With vdW-DF3-opt1, we obtain for ZnHf2N (R-3m) a near-Fermi-level density of states (DOS, window half-width ≈ 0.2 eV) of 0.419 states/eV per atom and an average Fermi velocity of 4.352 10⁵ m/s.
With PBEsol, we obtain for the (100) surface plane of PdYBC (P4/nmm) (film thickness 7.4 Å) an E_surf of 1.92 J/m².
Calculations on a neutral Si antisite on the Mn site (site 1 of 3) in Co6Mn5Si (Immm) (24-atom simulation cell, with respect to the elemental phases) with r2SCAN yield a formation energy E_f of -1.02 eV.
With r2SCAN, we obtain for the (110) surface plane of AgPd5Sc4 (P4/mmm) (film thickness 4.7 Å) a near-Fermi-level density of states (DOS, window half-width ≈ 0.2 eV) of 0.662 states/eV per atom.
Calculations on the neutral S self-interstitial in ReTa2S5Se (Cm) (simulation box of 36 atoms) with r²SCAN+D3(BJ) yield a maximum host-atom displacement of 1.059 Å.
With r2SCAN, we obtain for the (101) surface of Ag3Cu7 (P4/mmm) (11.2 Å film) a vacuum work function of 4.30 eV.
With optB88-vdW, we obtain for the neutral Te self-interstitial in Sn4S6SeTe (R3m) (simulation box of 24 atoms) a computed HOMO-LUMO energy gap ΔEHL of 0.000 eV.
With PBEsol, we obtain for the (001) surface plane of orthorhombic Cu2BaS2 (film thickness 5.1 Å) an ionization potential (IP) of 3.74 eV.